TPSS gives TiVGa5 (Pmc2_1, No. 26) (+2% biaxial strain in the (010) plane) an electronic density of states near the Fermi level (within about 0.4 eV) of 0.504 states/eV per atom. LDA predicts that AlB5P6 (Amm2) (at 1.5 GPa) has an electronic density of states near the Fermi level (within about 0.4 eV) of 0.082 states/eV per atom. revPBE gives ordered W0.5Mo0.5N (C2/m, No. 12) (remark: doubtful: the average over energy may be far from the value at the Fermi level itself, and can even change the other way) an electronic density of states near the Fermi level (within about 0.4 eV) of 0.459 states/eV per atom. r2SCAN gives GePdO2 (Imma) an electronic density of states near the Fermi level (within about 0.4 eV) of 0.104 states/eV per atom. WC gives LuLa4Sc3Si4 (C2/m, No. 12) (+0.5% uniaxial strain along [001]) an electronic density of states near the Fermi level (within about 0.4 eV) of 1.096 states/eV per atom. r2SCAN gives ordered Ta0.375Nb0.625C (P3m1, No. 156) (on the lattice of Ta3Nb5N8) an electronic density of states near the Fermi level (within about 0.4 eV) of 0.670 states/eV per atom. revTPSS gives Pd6Si2Ge (P-62m, No. 189) an electronic density of states near the Fermi level (within about 0.4 eV) of 0.201 states/eV per atom. PBE gives SnSi5C3Ge3 (P3m1, No. 156) (-0.5% uniaxial strain along [0001]) an electronic density of states near the Fermi level (within about 0.4 eV) of 0.125 states/eV per atom, an energy difference ΔE with respect to the unstrained lattice of 0.334 meV per atom and a uniaxial tensile stress (negative in compression) of -1.247 GPa. PBE gives Ti3SiSe8 (C2/m, No. 12) an electronic density of states near the Fermi level (within about 0.4 eV) of 0.361 states/eV per atom. PBEsol predicts that V2CoNiSi8 (R3m, No. 160) (-1% biaxial strain in the (0001) plane) has an electronic density of states near the Fermi level (within about 0.4 eV) of 0.441 states/eV per atom. PBEsol predicts that Ru3NiSi8 (Cmmm, No. 65) (at 5 GPa) has an electronic density of states near the Fermi level (within about 0.4 eV) of 0.391 states/eV per atom. PBE gives SrRuO3 (SRO) (Pnma, No. 62) (-1% uniaxial strain along [001]) an electronic density of states near the Fermi level (within about 0.4 eV) of 0.831 states/eV per atom. r²SCAN+rVV10 gives ReMoSe4 (P-3m1) an electronic density of states near the Fermi level (within about 0.4 eV) of 0.446 states/eV per atom. PBEsol predicts that Ru6Ir (P-3m1) (at 6 GPa) has an electronic density of states near the Fermi level (within about 0.4 eV) of 0.800 states/eV per atom. GFN1-xTB (tight binding) gives NbMo3Se8 (Pmm2) (remark: doubtful: it relaxed to a cell whose proportions differ from the given one's by over 8%) an electronic density of states near the Fermi level (within about 0.4 eV) of 0.319 states/eV per atom. RPBE gives HfZr2NbO8 (P-4m2, No. 115) (remark: doubtful) an electronic density of states near the Fermi level (within about 0.4 eV) of 0.254 states/eV per atom. PBE gives RuCoNi2Si8 (R-3m, No. 166) (+1.2% biaxial strain in the (11-20) plane) an electronic density of states near the Fermi level (within about 0.4 eV) of 0.290 states/eV per atom, an energy difference ΔE with respect to the unstrained lattice of 2.848 meV per atom and a mean biaxial stress (tension positive) of 2.677 GPa. LDA gives MoFe2Al (I4/mmm) (+2.25% biaxial strain in the (001) plane) an electronic density of states near the Fermi level (within about 0.4 eV) of 0.777 states/eV per atom and a maximum site-projected spin moment of 0.902 μB. PBEsol gives Hf2TaNbC4 (Cmmm) an electronic density of states near the Fermi level (within about 0.4 eV) of 0.287 states/eV per atom. LDA gives TiTaW2Co12 (Amm2) (+0.75% biaxial strain in the (001) plane) an electronic density of states near the Fermi level (within about 0.4 eV) of 0.989 states/eV per atom. WC gives HfFe6Ga6 (Immm, No. 71) (+3% biaxial strain in the (001) plane) an electronic density of states near the Fermi level (within about 0.4 eV) of 0.572 states/eV per atom, a spin polarization around the Fermi energy of -25.84 % and a maximum site-projected spin moment of 1.969 μB. PBEsol predicts that Ba2Ti2Fe2As4O (I4/mmm, No. 139) (+6.75% shear strain between [001] and [110]) has an electronic density of states near the Fermi level (within about 0.4 eV) of 0.658 states/eV per atom, an energy difference ΔE with respect to the unstrained lattice of 12.47 meV per atom and a shear stress of 3.115 GPa. PBEsol gives HfVO4 (P-42_1m, No. 113) an electronic density of states near the Fermi level (within about 0.4 eV) of 0.357 states/eV per atom, a spin polarization around the Fermi energy of 95.73 % and a maximum site-projected spin moment of 0.984 μB. PBE predicts that Ta3Nb3As2P4 (Cm, No. 8) (-1% biaxial strain in the (001) plane) has an electronic density of states near the Fermi level (within about 0.4 eV) of 0.234 states/eV per atom, an energy difference ΔE with respect to the unstrained lattice of 3.116 meV per atom and a mean biaxial stress (tension positive) of -2.937 GPa.